Computed values

MgTe [F-43m], +2.4% uniaxial strain along [110] / DFT (r2SCAN) / energy relative to the unstrained cell 2.229 meV/atom / uniaxial stress, positive in tension 0.877 GPa
Ru<sub>2</sub>TaSb [#123], on the lattice of HfRu2Sb / DFT (r2SCAN) / resistivity times mean free path, ρλ (in the basal plane) 15.73 10⁻¹⁶ Ω m² / resistivity times mean free path, ρλ (along c) 4.909 10⁻¹⁶ Ω m²